Calculated properties

PBEsol predicts that beryllium at the indium position (Be_In) in bixbyite In2O3 (In site with C2 symmetry, charge state +3, Be relaxed off-site) has a 4th shortest Be···O contact distance among O atoms adjacent to Be or to its initial position of 1.80 Å, a Be–O stretching force constant for the 4th nearest O among the neighbors of Be and of its initial site of 2.3 eV/Å², a 5th shortest Be···O contact distance among O atoms adjacent to Be or to its initial position of 2.67 Å, a Be–O stretching force constant for the 5th nearest O among the neighbors of Be and of its initial site of 0.4 eV/Å², a 6th shortest Be···O contact distance among O atoms adjacent to Be or to its initial position of 2.69 Å and a Be–O stretching force constant for the 6th nearest O among the neighbors of Be and of its initial site of 0.5 eV/Å².
HSE06 predicts that beryllium at the tin position (Be_Sn) in rutile SnO2 (q = -2, Be displaced from the lattice site after relaxation) has a minimum beryllium–oxygen separation within the combined coordination environment of Be and its starting site of 1.61 Å, a k_stretch(Be–O) for the O closest to Be among those adjacent to it or to its initial site of 7.1 eV/Å², a d(Be–O) for the 2nd–3rd closest O neighboring Be or its starting site of 1.65 Å, a Be–O bond-stretching force constant k (2nd–3rd closest O among the neighbours of Be and of its original site) of 4.6 eV/Å², a distance r(Be–O) to the 4th–5th closest O (counting the neighbours of Be and those of its starting position) of 2.63 Å and a longitudinal spring constant between beryllium and its 4th through 5th nearest oxygen atoms among the neighbors of its relaxed and initial positions of -1.8 eV/Å².